Task: estimate the r²SCAN result for the Zr atom at the [1-100]-axis symmetric tilt grain boundary on the (11-23) plane of hcp Ru (substituting for Ru 0.6 Å from the boundary plane, one solute atom per 0.83 nm²) (remark: this method missed its lab check).
Answer: dopant or impurity segregation energy, bulk Ru substitutional site as zero (negative if trapped) -1.12 eV

Q: What does r²SCAN give for an H atom (neighbours Ga at 1.62 Å (which has 3 O), In at 2.11 Å (5 O), In at 2.44 Å (5 O); nearest O at 2.58 and 2.73 Å) at an O vacancy holding one H (charge +1; as H on metal; the missing O was bonded to 2 In and 1 Ga; nearest metals Ga at 1.7 Å, In at 2.1 Å, In at 2.3 Å, Ga at 3.4 Å and Ga at 3.5 Å) in amorphous In-Ga-O with In:Ga = 1:2 (remark: such values missed their lab check, which had only other elements; a learned potential made the glass)?
A: The ²H C_Q is 0.076 MHz and the EFG asymmetry parameter η is 0.30.